DFT results

Formula, System, Theory, Shortest distance from the molecule's C to an inhibitor's H [Å], Height of the precursor's Hf above the undisturbed layer's top heavy atom [Å], Net Bader charge of the adsorbed molecule [e]
pristine W(110), "(cyclopentadienyl)tris(dimethylamido)hafnium adsorbed on a full inhibitor layer of pyrrole (bound by pyrrole → C4H4N* + ½ H2; 4.7 per nm²), 1.48 nm² cell", r²SCAN+rVV10, 2.42, 2.0, -0.01